Computed values

r²SCAN run on V₂Cr₂Al₅ (Immm) (remark: doubtful) finished: atomic volume = 14.9 Å³ per atom
r²SCAN+D3(BJ)-ATM run on In3Al2As3Sb2 (Imm2) finished: atomic volume = 28.3 Å³ per atom